Compound, Space group, Case, Method, Remark, Result
HfSiO₄ on (001) silicon, -, mean line of the regular O atoms inside the amorphous HfSiO4 in a stack, PBEsol on HSE06 geometries, one small model of the interface, standard deviation of the initial-state O 1s core-level shift across atoms 0.43 eV
dissociation of adsorbed CH₃NC(CH₃)NCH into adsorbed CH₂NC(CH₃)NCH and H on the Al/Co-terminated CoAl(110) surface, -, -, rev-vdW-DF2, this method missed its lab check, Ea from the adsorbed reactant 0.72 eV
gas-phase dissociative ionization e⁻ + imidazole → C3H3N2⁺ (SMILES C1=CN=C[N]1) + H + 2 e⁻, -, -, r2SCAN-D4//ωB97X-D3(BJ), -, thermochemical threshold at 0 K 13.84 eV
"dissociative electron ionisation of an isolated FeCl(CO)₄ molecule into Fe(CO)₄⁺, atomic chlorine and 2 outgoing electrons", -, -, B2GP-PLYP-D3(BJ)//ωB97X-D3(BJ), not checked against measurements; a ground state's spin is unsure, thermochemical threshold at 0 K 10.70 eV
BN, F-43m, "Mg on B's site, charge +1, 2 unpaired electrons", HSE06, "rough, as its spin state depends on the k-points", dNN(Mg–N) 1.81 angstrom; Mg–N stretching force constant for the nearest N atom 21.5 eV/Å²; d(Mg–N) for the 2nd–4th nearest N atoms 1.85 angstrom; bond-stretching force constant between magnesium and each of its 2nd to 4th closest nitrogen atoms 16.1 eV/Å²
"Mo/o-Hf₀.₅Zr₀.₅O₂/Mo stack in short circuit ((001)-oriented Pca2_1 film, (110)-oriented metal)", -, "8 cation planes thick, ordered alloy, bcc Mo strained to fit the film, abrupt single-domain model, polarization counted from cubic fluorite, with 1/2 H added for each outermost cation at its top interface, polarized toward the top interface, at the interface that the polarization points toward", r2SCAN+rVV10, not checked against measurements, areal number density of film H to electrode Mo contacts 6.3 per nm²; minimum distance between H in the film and Mo in the electrode 1.78 angstrom; interatomic distance averaged over H(film)···Mo(electrode) contacts 1.90 angstrom; areal number density of film O to electrode Mo contacts 8.8 per nm²; minimum distance between O in the film and Mo in the electrode 2.06 angstrom; interatomic distance averaged over O(film)···Mo(electrode) contacts 2.14 angstrom
In-Ga-O in the amorphous phase (In:Ga at. ratio 1:1), -, "O atom (bonded to 3 Ga; 3.81 Å from the defect) at interstitial H (charge +1; as a hydroxyl; nearest metals In at 2.7 Å, Ga at 2.7 Å, In at 2.7 Å, Ga at 2.8 Å and In at 2.9 Å)", HSE06 on r2SCAN geometries, such values missed their lab check; a learned potential made the glass; includes a lasting rearrangement of the glass, C_Q (e²qQ/h) of ¹⁷O 6.48 MHz
clean Co(0001), -, "reaction Ru(EtCp)2 → C14H17Ru* + H* (by C-H scission; Ru(EtCp)2 = bis(ethylcyclopentadienyl)ruthenium) at a full inhibitor layer of bis(dimethylamino)dimethylsilane (bound by SiMe2(NMe2)2 → SiC6H17N2* + ½ H2; 0.7 per nm²), 10 Pa gas pressure, 1.47 nm² cell", transition-state theory on rev-vdW-DF2//r2SCAN+rVV10, "not checked against measurements; no path to this product was searched; the inhibitors move aside, over an unknown barrier; with estimated vibrations", "log10(r_net / s⁻¹) per site at 150 °C, competing reactions neglected 4.2; log10(r_net / s⁻¹) per site at 250 °C, competing reactions neglected 4.1; log10(r_net / s⁻¹) per site at 350 °C, competing reactions neglected 3.8"
amorphous SiO₂ film surface with an areal OH density of 4.1/nm², -, "MoO2Cl2 adsorbed on a full inhibitor layer of bis(dimethylamino)dimethylsilane (bound by SiMe2(NMe2)2 + H* → SiC4H12N* + C2H7N; 2.1 per nm²), 10 Pa gas pressure, 1.45 nm² cell", transition-state theory on HSE06-D3(BJ)//r2SCAN+rVV10, not checked against measurements; one patch of a glass that a learned potential made; the slab has a lower form; with estimated vibrations, "log10(equilibrium coverage) of the molecularly adsorbed species at 400 °C, as a fraction of sites and with reactions neglected -7.5"
amorphous InGaZnO4 of low density (4.75 g/cm³), -, "O atom (bonded to 1 In, 1 Ga and 1 Zn; 3.68 Å from the defect) at interstitial H (charge +1; as a hydroxyl; nearest metals In at 2.6 Å, In at 2.6 Å, Zn at 3.7 Å, Zn at 3.7 Å and Zn at 3.8 Å)", r²SCAN, such values missed their lab check; a learned potential made the glass, C_Q (e²qQ/h) of ¹⁷O 5.90 MHz; electric-field-gradient (EFG) asymmetry η 0.29
gas-phase reaction SiH2Me2 → SiHMe + CH4, -, -, transition-state theory on r2SCAN-D4//PBE0-D3(BJ), not checked against measurements, log10 of the high-pressure-limit rate constant in s⁻¹ at 200 °C -18.4; log10 of the high-pressure-limit rate constant in s⁻¹ at 300 °C -12.7; log10 of the high-pressure-limit rate constant in s⁻¹ at 400 °C -8.7
gaseous RuF(CO)2, -, name: dicarbonylfluororuthenium, binary-encounter-Bethe (BEB) theory on Hartree-Fock orbitals with an ωB97M-V threshold, not checked against measurements; Hartree-Fock's electronic state may differ from DFT's, maximum total ionisation cross section by electron impact 10.4 Å²; electron energy at which the ionization cross section peaks 100 eV
the gas-phase reaction ZrCl3(NHEt) → ZrCl3 + NHEt, -, -, a collision-limit estimate on ωB97M(2)//PBE0-D3(BJ), not checked against measurements, upper bound on log10(k∞/s⁻¹) at 200 °C -25.4; upper bound on log10(k∞/s⁻¹) at 300 °C -17.7; upper bound on log10(k∞/s⁻¹) at 400 °C -12.3
helium–yttrium neutral-atom pair in isolation, -, "most stable electronic state found, plus sign indicates excess positive charge on the Y side", scalar-relativistic r2SCAN, -, permanent dipole moment (PDM) at R = 3.5 Å -0.40 D
Ag_4 cluster on graphene, -, most favorable stacked or standing-up configuration, r2SCAN+rVV10, -, "closest Ag···Ag contact within the cluster 2.58 angstrom; d_min(C_surf) 2.42 angstrom; cluster charge by Bader (QTAIM) partitioning 0.03 e; total Hirshfeld spin moment of the cluster 0.0 μ_B; adhesion energy of the cluster to the support, without cluster relaxation energy (positive = attractive) 0.85 eV"
"Ru-site Al at the commensurate RuAl(110)/TaN(0001) heterointerface, with TaN in the WC structure type and Ta-terminated", -, "substituting on the most open Ru site, one antisite atom per 1.51 nm², matched at 6:10 surface cells, rotated by 24.7°, TaN strained by 1.6% and -0.5%", r²SCAN, "not checked against measurements; an idealized interface, with no sites tried inside the TaN", energy of the segregated solute minus that of the solute on a substitutional site in bulk RuAl 0.55 eV
"MoO₂Cl₂/Rh(111), clean surface", -, associative (non-dissociative) adsorption at 1.01 nm⁻², r2SCAN+rVV10, "at best metastable, as a reacted form is lower in r2SCAN+rVV10", net QTAIM charge of the adsorbate -0.57 e; change in work function on adsorption (ΔΦ) 0.56 eV
SiH2CH3 adsorbed on Si-terminated ZrSi2(021) (axes c < a < b), -, -, rev-vdW-DF2, -, nearest-neighbour distance from adsorbate Si to surface Si 2.33 angstrom; shortest adsorbate-to-substrate Si–Zr bond distance 3.01 angstrom; shortest adsorbate-to-substrate H–Zr bond distance 2.14 angstrom; carbon–hydrogen bond length in the adsorbate 1.10 angstrom; carbon–silicon bond length in the adsorbate 1.88 angstrom; longest Si-H bond length in the adsorbate 1.56 angstrom
scandium–tin neutral-atom pair in isolation, -, "lowest-energy electronic solution found, head-on encounter, energy as ECM", scalar-relativistic Hartree-Fock, not checked against measurements, distance of closest approach at 1000 eV 0.606 angstrom; distance of closest approach at 3000 eV 0.4159 angstrom
Ga-Zn-O in the amorphous phase (Ga:Zn at. ratio 1:1), -, "Ga atom (neighbours O at 1.86, 1.88, 2.01 and 2.14 Å; H at 1.59 Å; nearest metal Ga at 2.86 Å; 1.59 Å from the defect) at an O vacancy holding one H (charge 0; as H on metal; the missing O was bonded to 2 Ga and 1 Zn; nearest metals Ga at 1.9 Å, Ga at 1.9 Å, Zn at 2.0 Å, Ga at 3.6 Å and Ga at 3.6 Å)", LAK on r2SCAN geometries, a learned potential made the glass; it may ionize in a larger cell; this form is never the stable one in HSE06, s-like net spin within the atom's PAW radius 0.028 electrons; p-projected spin density integrated over the atomic PAW sphere 0.025 electrons; nd↑ − nd↓ in the atom's PAW sphere 0.003 electrons
interstitial O near the interface of SiO2 on Si3N4, -, "3.2 Å into the amorphous Si3N4 from interface 1, bonded to 2 Si at charge 0, bonded to 2 Si at charge -2, Fermi level at the VBM of amorphous Si3N4, against O2 molecules", r²SCAN, one site in one model; probably a metastable form; not converged with the cell's size; not checked against measurements, formation energy (q = -2) -0.15 eV
In-Ga-O in the amorphous phase (In:Ga at. ratio 3:1), -, "O atom (neighbours In at 1.99 Å (which has 4 O), In at 2.05 Å (5 O), In at 2.13 Å (6 O); 2.01 Å from the defect) at an O vacancy (charge +2; the missing O was bonded to 3 In; nearest metals In at 2.2 Å, In at 2.3 Å, In at 2.3 Å, In at 3.6 Å and In at 3.6 Å)", r²SCAN, such values missed their lab check; a learned potential made the glass, C_Q (e²qQ/h) of ¹⁷O 5.63 MHz; electric-field-gradient (EFG) asymmetry η 0.35
"freestanding Hf₀.₅Zr₀.₅O₂ membrane with (011) faces and 8 cation layers, derived from the polar oIII polymorph (Pca2_1)", -, "polar axis c, Hf and Zr in alternate planes, at -1.5% biaxial strain, bare, faces named by its polarization as cut", r2SCAN+rVV10, "not checked against measurements; the film left that phase as it relaxed, and what it became depends on the search", "cation interlayer distance d_7,8, counted from the positive polar face 1.181 angstrom"
scandium–strontium neutral-atom pair in isolation, -, "projectile: Sc, target: Sr at rest, energy: lab frame, scattering: classical, potential: repulsive part, state: lowest found", scalar-relativistic r2SCAN, not checked against measurements, nuclear stopping cross section at 151 eV 290 eV Å²; nuclear stopping cross section at 454 eV 516 eV Å²; nuclear stopping cross section at 1513 eV 866 eV Å²; nuclear stopping cross section at 4539 eV 1250 eV Å²
extra H atom at an interstitial site in an Mo(110)/a-Al₂O₃/Mo(110) sandwich, -, "distance 5.9 Å to the electrode's outermost atomic plane, interface 1, in the a-Al₂O₃ layer, 8.9×10¹³ cm⁻²", LAK, one site in one model, charge state at the electrode Fermi level 1 e; electrons donated by the defect to the electrode (Bader) 0.30; Bader partial charge of H 0.59 e
amorphous In-Ga-Zn oxide (In:Ga:Zn = 4:1:1), -, "In atom (bonded to 6 O; 2.57 Å from the defect) at interstitial H (charge +1; as a hydroxyl; nearest metals In at 2.5 Å, In at 2.6 Å, In at 2.8 Å, Ga at 3.1 Å and In at 3.1 Å)", HSE06 on r2SCAN geometries, "such values missed their lab check, which had only other elements; a learned potential made the glass; the sign means little, as η is near 1", C_Q(¹¹⁵In) 251 MHz
bulk SnO₂ (P42/mnm) in which F substitutes for 2.08 mol% of the O (dopant density 1.1×10²¹ cm⁻³), -, "neutral dopants arranged periodically, fixed undoped r2SCAN cell, without spin-orbit interaction", LAK on r2SCAN geometries, not checked against measurements, impurity potential seen by electrons 1.50 eV from EC at a crystal momentum transfer of 0.65 Å⁻¹ (rms matrix element × V_cell) 43 eV Å³
chromium–iodine neutral-atom pair in isolation, -, "lowest-energy electronic solution found, head-on encounter, energy as ECM", scalar-relativistic MP2, "not checked against measurements; less sure, as one determinant describes the pair poorly", distance of closest approach at 3000 eV 0.4383 angstrom
bulk SnO₂ (P42/mnm) in which Si substitutes for 4.17 mol% of the Sn (dopant density 1.1×10²¹ cm⁻³), -, "neutral dopants arranged periodically, fixed undoped r2SCAN cell, without spin-orbit interaction", r²SCAN, not checked against measurements, impurity potential seen by electrons 1.50 eV from EC at a crystal momentum transfer of 0.65 Å⁻¹ (rms matrix element × V_cell) 51 eV Å³
α-alumina, -, "oxygen self-interstitial, minimum-energy configuration at every charge state", HSE06, the supercell may bias an open shell's anisotropy; not checked against measurements, "rate of change of the formation energy with equibiaxial tensile strain in (001), charge +1, Fermi level at the top of the valence band -176 meV/%; rate of change of the formation energy with uniaxial-stress tensile strain along [100], q = +1, Fermi energy at the valence band edge, lowest value over orientations -111 meV/%; maximum strain derivative of the defect formation energy over orientations, uniaxial tension along [100], charge state +1, Fermi level at the VBM -37 meV/%"
"β-Si₃N₄(0001) (OH: 6.0 nm⁻², NH: 6.0 nm⁻²)", -, "etch step (*N)2SiF2 + HF(g) + NH3(g) → (*N)SiF3 + *NH + NH3(g) (HF breaking the Si-N back bond, with NH3 as the proton's relay; once the site has reacted with 1 HF; the site also has a dative bond to *NH2), in-plane cell area of 1.50 nm²", RPBE//r2SCAN+rVV10, "r2SCAN+rVV10 missed its lab check on barriers; a higher saddle may lie on the way; a lower adsorbed state, with the proton already passed, may exist; a lower path may exist; a proton is already shared or passed in the adsorbed state; the saddle covers only a later part of the step; the surface is metastable, as it has a lower form", ΔE‡ relative to the adsorbed reactants 2.00 eV
removal of one chlorine atom from an isolated SiCl₃ molecule to leave SiCl₂, -, -, PBE0-D3(BJ)//ωB97X-D3(BJ), not checked against measurements, bond cleavage energy at 0 K 2.99 eV